DFT results

Within HSE, near-interfacial V_O defect with one S atom added, a-SiO2 on a-InGaZnO4, model #2 (a-InGaZnO4 side of interface 1, d = 0.5 Å) (remark: one site in one model; this method missed its lab check) is found to have an A_iso(33S) of the atom with the highest spin population, q = +1 of 31.9 MHz.